DFT results

1. Pb₂Mn₂Ba in I4/mmm, tetragonal, constrained to the BaMn₂Sn₂ lattice: HSE06 N(E) within ~0.2 eV of EF 0.131 states/eV per atom, highest spin moment of any atom 4.307 μB
2. RuNbGe in P6̄m2, hexagonal: r²SCAN θD from the mean sound velocity 411.6 K